First-principles data

At the PBEsol level, Ge<sub>4</sub>SnSiN<sub>8</sub> (Pm, #6) (remark: doubtful) shows a m<sub>h</sub>* (harmonic average over directions) of 3.054 m_0. According to PBEsol, a (001) slab of NaCl-type hafnium carbide (9.2 Å thick film) has an E<sub>vac</sub> − E<sub>F</sub> of 4.1 eV. Experiment gives HfC (Fm-3m) a work function of 3.4 eV.